crystal, space group, method, spectral reflectance R(λ) at 450 nm [%], spectral reflectance R(λ) at 550 nm [%], spectral reflectance R(λ) at 633 nm [%], spectral reflectance R(λ) at 650 nm [%]
LaIrAl2, "R-3m, no. 166", r²SCAN, 49, 46, 52, 54
Sr2ZnGe2Si, "P63/mmc, no. 194", r²SCAN, 46, 49, 51, 50